{"formula": "ordered In0.875Al0.125As", "sg": "F-43m, cubic", "case": "lithium substituting for indium", "xc": "a hydrogen-like model (on r2SCAN+rVV10's band mass)", "remark": "a hydrogen-like estimate", "defect's acceptor level, above the valence-band top [eV]": 0.04, "defect's deepest level, from the nearer band edge [eV]": 0.14}
{"formula": "Ba2CrO5", "sg": "C2/m, monoclinic", "case": "vanadium substituting for chromium", "xc": "r2SCAN, against HSE06's band edges", "defect's acceptor level, above the valence-band top [eV]": 0.72, "defect's deepest level, from the nearer band edge [eV]": 0.72}
{"formula": "MgBeSn2As4", "sg": "I-4", "case": "Sc on Sn's site", "xc": "a hydrogen-like model (on r2SCAN+rVV10's band mass)", "remark": "a hydrogen-like estimate", "defect's acceptor level, above the valence-band top [eV]": 0.04, "defect's deepest level, from the nearer band edge [eV]": 0.04}
{"formula": "orthorhombic Y2Mo3O12", "sg": "Pbcn, orthorhombic", "case": "calcium substituting for yttrium", "xc": "r2SCAN, against HSE06's band edges", "defect's acceptor level, above the valence-band top [eV]": 1.36, "defect's deepest level, from the nearer band edge [eV]": 1.36}
{"formula": "Te7O6F30", "sg": "R-3, rhombohedral", "case": "arsenic substituting for tellurium", "xc": "r2SCAN+rVV10, against HSE06's band edges", "defect's acceptor level, above the valence-band top [eV]": 2.70, "defect's deepest level, from the nearer band edge [eV]": 2.08, "peak of the defect's emission [eV]": 0.72, "defect's classical barrier to capture [eV]": 0.10}
{"formula": "Hg2BeTe3", "sg": "Cmc21, orthorhombic", "case": "lithium substituting for beryllium", "xc": "a hydrogen-like model (on r2SCAN+rVV10's band mass)", "remark": "a hydrogen-like estimate", "defect's acceptor level, above the valence-band top [eV]": 0.02, "defect's deepest level, from the nearer band edge [eV]": 0.02}
{"formula": "Al2CO", "sg": "R-3m, rhombohedral", "case": "arsenic substituting for oxygen", "xc": "a hydrogen-like model (on r2SCAN's band mass)", "remark": "a hydrogen-like estimate", "defect's acceptor level, above the valence-band top [eV]": 0.07, "defect's deepest level, from the nearer band edge [eV]": 0.07}
{"formula": "SnO", "sg": "Pmn21, orthorhombic", "case": "sodium substituting for tin", "xc": "a hydrogen-like model (on r2SCAN+rVV10's band mass)", "remark": "a hydrogen-like estimate", "defect's acceptor level, above the valence-band top [eV]": 0.07, "defect's deepest level, from the nearer band edge [eV]": 0.07}